DFT results

1. InGaZnO₄ (indium gallium zinc oxide) [P2/m, monoclinic], magnesium–zinc defect pair (MgZn–ZnGa), Ga and Zn ordered in rows, charge 0, spin 1/2, about C1 symmetry, nucleus: O with 1 Ga at 1.89 Å, 2 Zn at 1.99 Å and 1 Mg at 2.10 Å, 2.81 Å from the atom with the most spin: HSE oxygen-17 hyperfine interaction tensor eigenvalue closest to zero 1.18 MHz, ¹⁷O A-tensor eigenvalue of intermediate magnitude 1.22 MHz, ¹⁷O HFC principal value Aii (greatest in magnitude) -14.9 MHz, core contribution to the ¹⁷O Fermi contact term 4.32 MHz
2. α-quartz O₂Si, hafnium–vacancy defect pair (HfSi–VO), charge -1, spin 1/2, about C1 symmetry, nucleus: Hf with 3 O at 1.96 to 1.97 Å and 1 Si at 2.62 Å, part of the defect and with the most spin: r2SCAN on HSE06 geometries (remark: a lower, rearranged state exists) Voronoi atomic spin population ρ 0.527 electrons